[r2SCAN] monoclinic Ti4Al (P21/m): atomic volume = 17 Å3/atom
[r2SCAN] orthorhombic LaBiAl2O6 (Imm2): optical dielectric constant = 4.96, lowest optical phonon frequency ω_opt(Γ) = 47 1/cm, highest Γ-point phonon frequency including LO–TO splitting = 769 1/cm, average frequency of the IR-active modes = 67 1/cm
[r2SCAN+rVV10] tetragonal ordered CdTe0.5S0.5 (P-4m2): net magnetization = 0.0 μ_B/atom
[r2SCAN] La3CSb (Cmcm): atomic volume = 28 Å3/atom
[HSE06] trigonal AlSiP (P3m1): calculated minimum direct energy gap = 2.66 eV, calculated density = 2.32 g/cm3, formation energy with respect to competing phases = 56 meV atom⁻¹
[HSE06, on the structure from r2SCAN+U] monoclinic Gd2ZrO5 (C2/c): optical dielectric constant = 4.07
[vdW-DF-cx] tetragonal Zr3Te2 (I4/mmm): calculated density = 7.18 g/cm3, formation energy with respect to competing phases = 65 meV atom⁻¹, N(E_F) = 0.57 per eV per atom
[r2SCAN] Sc4C (P-3m1): calculated density = 3.03 g/cm3, formation energy with respect to competing phases = 86 meV atom⁻¹, cohesive energy E_c = 5.01 eV/atom, N(E_F) = 0.59 per eV per atom
[MPB, on r2SCAN with the gap of HSE06] Sr3CaHf4O12 (Pm): short-wavelength limit of anomalous group-velocity dispersion in a waveguide = 562 nm
[r2SCAN, with independent particles] MnNiAs (P-62m): imaginary part of the film's refractive index at 193 nm = 1.95, n_film(193 nm) = 2.08, film thickness required to reach an optical density of 3 at 193 nm = 54 nm
[r2SCAN+rVV10] orthorhombic SrNiAs2 (Cmcm), (131) face, no spin: surface energy γ = 0.9 J/m^2
[r2SCAN's bands fitted to HSE06's (with spin-orbit coupling)] orthorhombic distrontium silicide: electronic band gap used (HSE06 hybrid functional, spin-orbit effects included) = 0.83 eV